Calculated properties

Q: What does DFT-PBEsol give for boundary diffusion of Ag in fcc Ir along the Σ11 (113)[1-10] symmetric tilt boundary (remark: the same calculation in r2SCAN missed its lab check)?
A: The ΔE_seg (reference: most stable solute site in bulk Ir, negative = segregation favored) is -0.43 eV.